## tungsten grain-boundary diffusion along the CSL Σ5 (210)[001] symmetric tilt boundary in face-centred cubic rhodium
PBEsol results
remark: the same calculation in r2SCAN missed its lab check
ΔE for moving the solute from its most stable bulk Rh site to the segregation site (negative = downhill): -0.08 eV